First-principles data

crystal, space group, method, bulk modulus [GPa]
ZrTiH2, Pmmm, RPBE, 113